Simulation summary

orthorhombic Sr-Cu-Zn compound Sr3Cu2Zn9 (#71)
functional: r2SCAN
mean Bader basin volume V_Bader of Sr: 20.3 Å³
mean Bader basin volume V_Bader of Cu: 18.4 Å³
mean Bader basin volume V_Bader of Zn: 20.5 Å³

La2Rh3PdP4 (P-4m2)
functional: r2SCAN
mean Bader basin volume V_Bader of La: 19.7 Å³
mean Bader basin volume V_Bader of Rh: 16.9 Å³
mean Bader basin volume V_Bader of Pd: 17.1 Å³
mean Bader basin volume V_Bader of P: 16.3 Å³

BaZrP (P4/nmm)
functional: r2SCAN+rVV10
mean Bader basin volume V_Bader of Ba: 42.7 Å³
mean Bader basin volume V_Bader of Zr: 17.6 Å³
mean Bader basin volume V_Bader of P: 34.2 Å³

trigonal ordered Sn0.5Ge0.5As0.5P0.5 (#156)
functional: r2SCAN+rVV10
mean Bader basin volume V_Bader of Sn: 23.7 Å³
mean Bader basin volume V_Bader of Ge: 19.3 Å³
mean Bader basin volume V_Bader of As: 25.5 Å³
mean Bader basin volume V_Bader of P: 26.5 Å³

monoclinic Ca2CeHfAs4 (calcium cerium hafnium arsenide) (#10)
functional: r2SCAN
mean Bader basin volume V_Bader of Ca: 14.1 Å³
mean Bader basin volume V_Bader of Ce: 19.8 Å³
mean Bader basin volume V_Bader of Hf: 14.9 Å³
mean Bader basin volume V_Bader of As: 33.6 Å³

tetragonal Sr-Zn-In compound SrZnIn6 (#123)
functional: r2SCAN
mean Bader basin volume V_Bader of Sr: 23.0 Å³
mean Bader basin volume V_Bader of Zn: 19.5 Å³
mean Bader basin volume V_Bader of In: 29.0 Å³

C5H5CuN4 (Pca21)
functional: r2SCAN+rVV10
mean Bader basin volume V_Bader of Cu: 13.0 Å³
mean Bader basin volume V_Bader of C: 10.1 Å³
mean Bader basin volume V_Bader of N: 15.8 Å³
mean Bader basin volume V_Bader of H: 4.9 Å³

Ca2IrN2 (I4/mmm)
functional: r2SCAN
mean Bader basin volume V_Bader of Ca: 12.4 Å³
mean Bader basin volume V_Bader of Ir: 23.7 Å³
mean Bader basin volume V_Bader of N: 16.0 Å³

monoclinic Zr-Ni-Zn compound ZrNiZn11 (#12)
functional: r2SCAN
mean Bader basin volume V_Bader of Zr: 16.0 Å³
mean Bader basin volume V_Bader of Ni: 13.1 Å³
mean Bader basin volume V_Bader of Zn: 14.1 Å³

TiCoNiSi (F-43m)
functional: r2SCAN
mean Bader basin volume V_Bader of Ti: 8.9 Å³
mean Bader basin volume V_Bader of Co: 12.5 Å³
mean Bader basin volume V_Bader of Ni: 12.3 Å³
mean Bader basin volume V_Bader of Si: 13.6 Å³

rhombohedral Mn2Ti3W(PO4)6 (#146)
functional: r2SCAN+U
mean Bader basin volume V_Bader of Mn: 11.7 Å³
mean Bader basin volume V_Bader of Ti: 7.3 Å³
mean Bader basin volume V_Bader of W: 13.2 Å³
mean Bader basin volume V_Bader of P: 2.8 Å³
mean Bader basin volume V_Bader of O: 15.5 Å³

CsRbK4Bi2 (P-6m2)
functional: r2SCAN+rVV10
mean Bader basin volume V_Bader of Cs: 47.1 Å³
mean Bader basin volume V_Bader of Rb: 37.4 Å³
mean Bader basin volume V_Bader of K: 29.3 Å³
mean Bader basin volume V_Bader of Bi: 88.7 Å³